Simulation summary

[r²SCAN] InGaZnO4 in a low-density amorphous state at 5.24 g/cm³, Zn atom (bonded to 3 O and 1 H; to 4 O without the defect; 1.71 Å from the defect) at interstitial H (charge -1; as H on metal; nearest metals Zn at 1.6 Å, Zn at 1.7 Å, In at 3.3 Å, Zn at 3.4 Å and Zn at 3.4 Å) (remark: not checked against measurements; a learned potential made the glass; usually not the lowest form at this charge; without the cell's charged background, about 0.2 eV higher per unit of positive charge; with the core hole its sign may differ): initial-state ΔBE(Zn 1s) vs. the Zn mean in the defect-free film = 0.49 eV, initial-state contribution to the Zn 1s binding energy shift, referenced to the same atom with no defect present = -0.02 eV